First-principles data

Calculations on C on Si's site next to interstitial Na in diamond cubic Si (Fd-3m) with DFT-HSE06 yield a binding energy (positive if they attract) (Fermi level at the valence band's top) of -0.41 eV and a binding energy (positive if they attract) (Fermi level at mid-gap) of -0.41 eV.